formula	functional	remark	energy of a form that breaks surface bonds, relative to the lowest intact form [eV]
2-atom Ru cluster on TiN(111) terminated by a complete NH layer at the positions of the next N layer	r²SCAN+rVV10	an idealized termination; this method missed its lab check; reactions weren't searched for, so a lower one may exist	-2.80
adsorbed Nb cluster of size n = 4 on Al(111)	r²SCAN+rVV10	this method missed its lab check; reactions weren't searched for, so a lower one may exist	-2.35
adsorbed Ni 5-mer on O-modified W(110) (2×1 adlayer, θ = 1/2, threefold-coordinated sites)	r²SCAN+rVV10	this method missed its lab check; reactions weren't searched for, so a lower one may exist	-1.23
a 3-atom Cu cluster on α-cristobalite SiO2(101) with 2.4 OSiMe3 and 2.4 OH per nm²	r²SCAN+rVV10	this method missed its lab check; reactions weren't searched for, so a lower one may exist	-0.92
a 6-atom Fe cluster on bare Si(100), with buckled dimers (p(2×2))	r²SCAN+rVV10	this method missed its lab check; reactions weren't searched for, so a lower one may exist	-0.02